Calculations on phosphorus-site tellurium (TeP) in CsMg4PAs2 in P4/mmm, no. 123 (substituted fraction x = 1/4) with HSE06 yield a calculated widest gap near the Fermi level of 1.646 eV and a calculated gap between filled and empty levels of 0.000 eV.
With HSE06, we obtain for a neutral hydrogen vacancy defect (VH) in RbK2H2F in I4/mmm, no. 139 (calculated in a cell of 30 atoms) a calculated widest gap near the Fermi level of 2.790 eV, a calculated gap between filled and empty levels of 1.182 eV, a net spin moment of the cell of 1 μB and a largest spin moment on one atom of 0.020 μB.
Calculations on a neutral Sr vacancy (site 1 of 2) in Sr5Cu2O8 in I4/mmm (45-atom cell) with r²SCAN yield a calculated widest gap near the Fermi level of 0.785 eV and a calculated gap between filled and empty levels of 0.000 eV.
Calculations on H2FePO5 in C2/c, no. 15 with PBEsol (remark: not the ground state; doubtful) yield a calculated widest gap near the Fermi level of 0.290 eV.
With SG4, we obtain for CaZnHf2N4 in Cmcm a calculated widest gap near the Fermi level of 0.683 eV and a calculated gap between filled and empty levels of 0.683 eV.
Calculations on a neutral gallium-on-magnesium antisite defect (GaMg) in MgGaSnN3 in Cc, no. 9 (calculated in a cell of 36 atoms) with AK13 yield a calculated widest gap near the Fermi level of 1.827 eV and a calculated gap between filled and empty levels of 0.000 eV.
Calculations on aluminum-site zinc (ZnAl) (site 1 of 2) in RbAlS2 in C2, no. 5 (12.5% Zn-doped) with revPBE0 yield a calculated widest gap near the Fermi level of 4.102 eV, a net spin moment of the cell of 1 μB and a largest spin moment on one atom of 0.164 μB.
With DD-r2SCANH, we obtain for cesium-site potassium (KCs) in CsLiCdTe2 in I-4m2, no. 119 (substituted fraction x = 1/9) a calculated widest gap near the Fermi level of 3.026 eV and a calculated gap between filled and empty levels of 3.026 eV.
Calculations on a neutral S interstitial in Cd2ZnS3 in Pmn21 (24-atom cell) with DD-r2SCANH yield a calculated widest gap near the Fermi level of 2.354 eV and a calculated gap between filled and empty levels of 2.354 eV.
With TPSSh, we obtain for a neutral aluminum vacancy defect (VAl) (site 2 of 3) in ordered AlP0.4Sb0.6 in I-4m2, no. 119 (calculated in a cell of 50 atoms) a calculated widest gap near the Fermi level of 0.414 eV, a calculated gap between filled and empty levels of 0.000 eV, a net spin moment of the cell of 1 μB and a largest spin moment on one atom of 0.112 μB.
With rev-vdW-DF2, we obtain for a neutral La vacancy in LaGaSe2 in Pmn21 (32-atom cell) a calculated widest gap near the Fermi level of 0.893 eV and a calculated gap between filled and empty levels of 0.000 eV.
Calculations on indium-site aluminum (Al_{In}) (site 1 of 2) in monoclinic InVO4 in C2/m, no. 12 (substituted fraction x = 1/4) with DSH yield a calculated widest gap near the Fermi level of 6.048 eV and a calculated gap between filled and empty levels of 6.048 eV.
Calculations on nitrogen-site oxygen (ON) (4-fold site) in NaN3 in R-3m, no. 166 (substituted fraction x = 1/39) with BEEF-vdW (remark: doubtful: the cell's symmetry or starting geometry may have kept it from a lower structure) yield a calculated widest gap near the Fermi level of 3.562 eV and a calculated gap between filled and empty levels of 0.000 eV.
With r2SCAN+SOC, we obtain for HgZn2Se3 in Cc, no. 9 a calculated widest gap near the Fermi level of 0.754 eV and a calculated gap between filled and empty levels of 0.754 eV.
Calculations on Cd7S3SeTe3 in Cm with HSE06 yield a calculated widest gap near the Fermi level of 0.762 eV and a calculated gap between filled and empty levels of 0.762 eV.
With LC-ωPBE, we obtain for La2GaN3 in C2/c a calculated widest gap near the Fermi level of 7.543 eV and a calculated gap between filled and empty levels of 7.543 eV.